Simulation summary

With r2SCAN+rVV10, we obtain for dibarium nitride (P-3m1) a mean Bader basin volume (Ba) of 40.4 Å³ and a mean Bader basin volume (N) of 19.6 Å³.